{"compound": "CoNi2Pt9", "space_group": "P4/mmm", "method": "r²SCAN", "absolute local spin moment on Co including SOC [Bohr magnetons]": 2.29, "absolute local spin moment on Ni including SOC [Bohr magnetons]": 0.98, "absolute local spin moment on Pt including SOC [Bohr magnetons]": 0.23, "net spin magnetisation including spin-orbit coupling [μB per formula unit]": 6.06}
{"compound": "BaRu4Ge4", "space_group": "I4/m", "method": "r²SCAN", "G [GPa]": 51.7, "modulus of elasticity [GPa]": 138, "Poisson's ratio": 0.34, "ρ [g/cc]": 8.35, "bulk modulus under hydrostatic loading [GPa]": 142, "universal anisotropy factor A_U": 1.2}
{"compound": "lanthanum platinum bismuthide (LaPtBi)", "space_group": "P6_3mc", "method": "r2SCAN+rVV10", "ρλ figure of merit along the worst transport axis [×10⁻¹⁶ Ω m²]": 355}
{"compound": "SrPd8Ga4", "space_group": "I4/mmm", "method": "r²SCAN", "PDOS(E_F) of strontium 4d orbitals per eV per atom of Sr": 0.20, "PDOS(E_F) of palladium 4d orbitals per eV per atom of Pd": 0.22, "PDOS(E_F) of gallium 4s orbitals per eV per atom of Ga": 0.043, "PDOS(E_F) of gallium 4p orbitals per eV per atom of Ga": 0.35}
{"compound": "La2PdSn4", "space_group": "Amm2", "method": "r²SCAN", "ε_1 at 633 nm": -1.1, "imaginary permittivity ε″ at 633 nm": 21}
{"compound": "Fr2Na3H5", "space_group": "C2/m", "method": "HSE06", "calculated minimum direct band gap [eV]": 4.01, "calculated E_g^SOC [eV]": 4.00, "calculated direct band gap with SOC [eV]": 4.00}
{"compound": "Lu4N2S3", "space_group": "C2/m", "method": "r²SCAN", "electron effective mass along b [m0]": 0.40, "conduction-band effective mass at 4° from the a axis [m0]": 2.2, "conduction-band effective mass at 4° from the normal to the (001) plane [m0]": 7.6}
{"compound": "Pt4Cu3Si", "space_group": "I4/mmm", "method": "r²SCAN", "G [GPa]": 67.7, "modulus of elasticity [GPa]": 184, "Poisson's ratio": 0.36, "ρ [g/cc]": 15.4, "bulk modulus under hydrostatic loading [GPa]": 220, "universal anisotropy factor A_U": 1.1}
{"compound": "Cs2NbBrCl6", "space_group": "P-1", "method": "r2SCAN+rVV10", "V/N [Å^3/atom]": 33.2}
{"compound": "hexagonal Gd2O2S", "space_group": "P-3m1", "method": "r2SCAN shifted to the HSE06 gap", "refractive index perpendicular to the c axis at 589 nm": 2.24, "refractive index along the c axis at 589 nm": 2.25, "expt.": "refractive index 2.2"}
{"compound": "Mg3Pd12Au", "space_group": "P4/mmm", "method": "r²SCAN", "calculated energy band gap [eV]": 0.00}
{"compound": "NbCoIrGa", "space_group": "I-4m2", "method": "r²SCAN", "V/N [Å^3/atom]": 14.0}
{"compound": "NbNi2Pt8", "space_group": "C2/m", "method": "r²SCAN", "ρλ figure of merit along the worst transport axis [×10⁻¹⁶ Ω m²]": 17.1, "transport spin polarization [%]": 7}
{"compound": "C20H14N4O4", "space_group": "P-1", "method": "r2SCAN+rVV10", "bandgap pressure coefficient α_P [meV/GPa]": -57.8, "calculated band gap volume deformation potential [eV]": 0.71, "calculated derivative of the smallest direct gap with respect to ln V [eV]": 0.53, "bulk modulus under hydrostatic loading [GPa]": 12.3}
{"compound": "Y4CuS3", "space_group": "Cmmm", "method": "r²SCAN", "V_zz at the Cu nucleus [×10²¹ V/m²]": -3.68, "η_Q(Cu)": 0.86, "magnitude of e²qQ/h at the Cu site [MHz]": 19.6, "highest Cu NQR frequency [MHz]": 10.9}
{"compound": "In3Ga3Sn", "space_group": "R-3", "method": "r²SCAN", "enthalpy of formation [eV atom⁻¹]": 0.11}